Simulation summary

Crystal & Case & Method & Remark & Change in work function on coating [eV] \\
\hline
clean Cu(100) & ordered monolayer of the amine C18H39N (R-NH2 → RNH2*, R = octadecyl), 4.51 molecules per nm², 2 per cell & BEEF-vdW on rev-vdW-DF2 geometries & this kind of calculation missed its lab check; such changes were mostly too negative & -2.61 \\